formula; case; functional; remark; initial-state Ga 1s core-level shift (CLS) from the mean Ga binding energy in the defect-free film [eV]; initial-state ΔBE(Ga 1s) vs. the same atom without the defect [eV]
low-density amorphous InGaZnO₄ (5.24 g/cm³); "Ga atom (neighbours O at 1.82, 1.82 and 1.83 Å; H at 1.63 Å; nearest metal Zn at 2.66 Å; 1.63 Å from the defect) at interstitial H (charge -1; as H on metal; nearest metals Ga at 1.6 Å, Zn at 1.7 Å, In at 3.3 Å, Ga at 3.4 Å and In at 3.4 Å)"; r²SCAN; "not checked against measurements; a learned potential made the glass; usually not the lowest form at this charge; without the cell's charged background, about 0.2 eV higher per unit of positive charge; with the core hole its sign may differ"; 0.09; -0.07